Simulation summary

- tetragonal Ga4SnSb2Te in I-42m, #121, neutral V_Ga, Ga-rich: r2SCAN+rVV10 formation energy 1.73 eV